Compound & Space group & System & Method & Computed direct band gap [eV] \\
\hline
W2MoS5Se & - & sheet & HSE06@PBE & 2.290 \\
zinc zirconium oxide ZnZrO$_3$ & R3c & - & GGA-PBE & 3.809 \\
magnesium tin zinc oxide MgSn$_3$Zn$_2$O$_6$ & P4mm & lattice fixed to that of CdSn$_3$Zn$_2$O$_6$ & HSE & 1.514 \\
indium aluminum oxide InAlO$_3$ & R3c & - & WC & 2.408 \\
cristobalite-type BAsO$_4$ & - & (110) biaxial strain, ε = +1.5% & HSE06@PBE & 6.898 \\
Rb2PbCdI6 & P4/mmm & - & HSE & 2.167 \\
PbTiCSe & R3m & +1.5% biaxial strain in the (0001) plane, other dimensions held & rev-vdW-DF2 & 0.762 \\
MgZn2Te3 & Imm2 & +1% biaxial strain in the (001) plane & HSE06+D3(BJ)-ATM & 2.418 \\
Na2TaNbO6 & R3 & - & r2SCAN+rVV10 & 3.117 \\
lead hafnium titanium oxide Pb$_3$HfTi$_2$O$_9$ & Cmmm & - & GGA-PBE & 2.144 \\
Mg2SnGeO6 & R3 & -2% biaxial strain in the (11-20) plane & GGA-PBE & 2.622 \\
scandium indium nitride Sc$_5$InN$_6$ & P2/m & (001) biaxial strain, ε = +0.8% & GGA-PBE & 0.535 \\